Computed values

Sn5S2Br6 in C2/m by r2SCAN+rVV10 → electron effective mass along [010] 0.25 m0, electron effective mass along the a axis 0.56 m0, effective electron mass along c* 28 m0
Na2BiIO6 in P21/c by r²SCAN → electron effective mass along [010] 0.53 m0, conduction-band effective mass at 12° from [10−1] 0.55 m0, effective electron mass at 23° to the ab-plane normal 0.82 m0
CuAu-ordered CuAlSe2 in P-4m2 by r2SCAN+rVV10 → in-plane (ab) electron effective mass 0.20 m0, electron effective mass along c 0.32 m0
KNa2BS3 in Pmmn by r2SCAN+rVV10 → electron effective mass along the a axis 0.75 m0, electron effective mass along c 2.5 m0, electron effective mass along [010] 4.4 m0